{"compound": "amorphous Ti65Al35 oxide", "method": "r2SCAN+rVV10", "remark": "a learned potential made the glass", "gravimetric density [g cm⁻³]": 3.665, "elastic modulus [GPa]": 138, "⟨CN_cation⟩": 5.25, "mean bond distance [Å]": 1.899, "formation energy per atom [eV atom⁻¹]": -3.27}
{"compound": "amorphous Si81Ca19 oxynitride with 14% N", "method": "r2SCAN with HSE06's shift", "remark": "a learned potential made the glass", "calculated optical band gap Eg from the Tauc plot [eV]": 5.78, "real part of the refractive index at 633 nm": 1.607}
{"compound": "a-Si24.3Ge7.2Mg2.7O65.8", "method": "r2SCAN with HSE06's shift", "remark": "a learned potential made the glass", "calculated optical band gap Eg from the Tauc plot [eV]": 5.48, "real part of the refractive index at 633 nm": 1.515}
{"compound": "a-Si–Sc–Al–La–O–N (20.1 at.% Si, 8.9 at.% Sc, 5.8 at.% Al, 3.9 at.% La, 48.5 at.% O and 12.9 at.% N)", "method": "a learned potential", "specific mass [g cm⁻³]": 3.354, "atomic number density [atoms/nm³]": 77.39, "⟨CN_cation⟩": 4.755}
{"compound": "a-Zr11.4Hf9.3Y7.3Ti6.6O65.5", "method": "r2SCAN+rVV10", "remark": "a learned potential made the glass", "gravimetric density [g cm⁻³]": 6.294, "elastic modulus [GPa]": 135, "⟨CN_cation⟩": 6.39, "mean bond distance [Å]": 2.136, "formation energy per atom [eV atom⁻¹]": -3.66}
{"compound": "a-Sn11.9In11.1Zn9.5Ga7.1O60.5", "method": "r2SCAN meta-GGA", "remark": "a learned potential made the glass", "static dielectric constant ε0": 13.7}
{"compound": "a-GeSiTeSe (atomic ratio Ge:Si:Te:Se = 29:13:42:16)", "method": "r2SCAN+rVV10", "remark": "a learned potential made the glass", "gravimetric density [g cm⁻³]": 4.760, "elastic modulus [GPa]": 22.4, "average CN": 2.80, "mean bond distance [Å]": 2.553, "formation energy per atom [eV atom⁻¹]": -0.0384}
{"compound": "a-Hf28.8Al5.5O65.8", "method": "r2SCAN+rVV10", "remark": "a learned potential made the glass", "gravimetric density [g cm⁻³]": 8.780, "elastic modulus [GPa]": 168, "⟨CN_cation⟩": 6.23, "mean bond distance [Å]": 2.075, "formation energy per atom [eV atom⁻¹]": -3.67}
{"compound": "a-Ta24.8Ge2.9Si1.5O70.8", "method": "r2SCAN meta-GGA", "remark": "a learned potential made the glass", "static dielectric constant ε0": 16.4}
{"compound": "amorphous Hf62Ta27Zr11 oxide", "method": "r2SCAN+rVV10", "remark": "a learned potential made the glass", "gravimetric density [g cm⁻³]": 8.626, "elastic modulus [GPa]": 131, "⟨CN_cation⟩": 6.31, "mean bond distance [Å]": 2.079, "formation energy per atom [eV atom⁻¹]": -3.52}
{"compound": "a-La–Si–O–N (22.8 at.% La, 18.6 at.% Si, 32.8 at.% O and 25.8 at.% N)", "method": "r2SCAN+rVV10", "remark": "a learned potential made the glass", "gravimetric density [g cm⁻³]": 5.145, "elastic modulus [GPa]": 93.3, "⟨CN_cation⟩": 5.55, "mean bond distance [Å]": 2.270, "formation energy per atom [eV atom⁻¹]": -2.56}
{"compound": "a-Si–Ca–B–O–N (22.6 at.% Si, 15.6 at.% Ca, 5.2 at.% B, 32.8 at.% O and 23.8 at.% N)", "method": "r2SCAN with HSE06's shift", "remark": "a learned potential made the glass", "calculated optical band gap Eg from the Tauc plot [eV]": 5.10, "real part of the refractive index at 633 nm": 1.788}
{"compound": "a-Hf31.7Zr1.7O66.7", "method": "r2SCAN with HSE06's shift", "remark": "a learned potential made the glass", "calculated optical band gap Eg from the Tauc plot [eV]": 5.42, "real part of the refractive index at 633 nm": 2.104}
{"compound": "a-In19.1Zn12.2Zr9.3O59.4", "method": "r2SCAN+rVV10", "remark": "a learned potential made the glass", "gravimetric density [g cm⁻³]": 6.138, "elastic modulus [GPa]": 103, "⟨CN_cation⟩": 5.32, "mean bond distance [Å]": 2.107, "formation energy per atom [eV atom⁻¹]": -2.22}
{"compound": "a-Ti29.3Hf4O66.7", "method": "r2SCAN with HSE06's shift", "remark": "a learned potential made the glass", "calculated optical band gap Eg from the Tauc plot [eV]": 4.06, "real part of the refractive index at 633 nm": 2.395}
{"compound": "amorphous Al63La30Ti7 oxide", "method": "r2SCAN+rVV10", "remark": "a learned potential made the glass", "gravimetric density [g cm⁻³]": 4.324, "elastic modulus [GPa]": 104, "⟨CN_cation⟩": 5.21, "mean bond distance [Å]": 2.090, "formation energy per atom [eV atom⁻¹]": -3.41}
{"compound": "a-Zn20.9Si11.7Ga9.2O58.2", "method": "r2SCAN meta-GGA", "remark": "a learned potential made the glass", "static dielectric constant ε0": 9.17}
{"compound": "a-InAsSbS (atomic ratio In:As:Sb:S = 13:36:20:31)", "method": "r2SCAN with HSE06's shift", "remark": "a learned potential made the glass; this method failed a lab check: Tauc gap, between like materials", "calculated optical band gap Eg from the Tauc plot [eV]": 0.666}
{"compound": "a-GeTeSeS (atomic ratio Ge:Te:Se:S = 37:29:28:6)", "method": "r2SCAN+rVV10", "remark": "a learned potential made the glass", "gravimetric density [g cm⁻³]": 4.718, "elastic modulus [GPa]": 20.0, "average CN": 2.76, "mean bond distance [Å]": 2.500, "formation energy per atom [eV atom⁻¹]": -0.0838}
{"compound": "a-Hf12.9Sc9.3Zr8.2Al5.4O64.2", "method": "r2SCAN meta-GGA", "remark": "a learned potential made the glass", "static dielectric constant ε0": 19.7}
{"compound": "a-B25.4Mg9.3Si3.6P2O59.7", "method": "r2SCAN with HSE06's shift", "remark": "a learned potential made the glass", "calculated optical band gap Eg from the Tauc plot [eV]": 7.17, "real part of the refractive index at 633 nm": 1.508}
{"compound": "amorphous Nb51Ti27Zr22 oxide", "method": "r2SCAN+rVV10", "remark": "a learned potential made the glass", "gravimetric density [g cm⁻³]": 4.530, "elastic modulus [GPa]": 93.3, "⟨CN_cation⟩": 5.86, "mean bond distance [Å]": 2.005, "formation energy per atom [eV atom⁻¹]": -3.11}
{"compound": "a-Al22La18O60", "method": "r2SCAN meta-GGA", "remark": "a learned potential made the glass", "static dielectric constant ε0": 16.3}
{"compound": "a-In25Hf7.6W3.6O63.7", "method": "r2SCAN meta-GGA", "remark": "a learned potential made the glass", "static dielectric constant ε0": 17.9}